monoclinic MnMg13 (space group C2/m) / PBEsol (remark: not the ground state) / lowest q = 0 optical phonon frequency ν_opt (minus sign if imaginary): 86.13 cm-1
cubic AlWTi2 (space group Fm-3m), neutral tungsten vacancy (V_W), 32-atom host supercell, chemical potentials taken from the elemental phases / PBEsol / defect formation enthalpy ΔHf: 1.21 eV
φ-In2Ag / r²SCAN (remark: doubtful) / N(E) within ~0.4 eV of EF: 0.345 states/eV per atom
MoB (space group I41/amd), (100) surface, 4.7 Å film / r²SCAN / N(E) within ~0.2 eV of EF: 0.668 states/eV per atom
orthorhombic Al6Ru (space group Cmcm), indium on the aluminum site (In_Al) (site 3 of 3), sublattice concentration 1/24 / r2SCAN+rVV10 / substitution energy: 0.76 eV
tetragonal SrCsCl3 / PBEsol+D3(BJ) / bulk modulus B0: 27 GPa
tetragonal AuNa3O2 (space group P4_2/mnm), (100) facet, slab thickness = 4.8 Å / r²SCAN / calculated VBM–CBM gap: 1.81 eV
rhombohedral Al2Cu4Ni (space group R3m), (11-20) facet, slab thickness = 4.0 Å / PBEsol / N(E) within ~0.2 eV of EF: 0.720 states/eV per atom
tetragonal InPt4La2Si3 (space group P-4m2), neutral indium-on-platinum antisite (In_Pt) (site 2 of 3), 30-atom host supercell, chemical potentials taken from the elemental phases / r2SCAN+SOC (remark: doubtful: it includes the strain energy of another functional's geometry) / defect formation enthalpy ΔHf: 1.61 eV
tetragonal GaInCdGeN4 (space group I-4) / HSEsol / calculated VBM–CBM gap: 1.84 eV
cubic Ga4Ru4Ca3 (space group I-43m) / optB88-vdW / N(E) within ~0.4 eV of EF: 0.597 states/eV per atom
tetragonal PdHo2BaO5 (space group P4/mbm) / PBEsol / largest atomic spin magnetic moment: 3.822 μB